Calculated properties

one bromine atom introduced into the amorphous TiSi structure, mean over cells
functional: r²SCAN on a learned potential's geometries
remark: an unconverged hop may be higher; the chain of hops may not join up in DFT; a learned potential made the glass
average site-to-site jump length along the minimum-barrier percolating pathway: 1.2 Å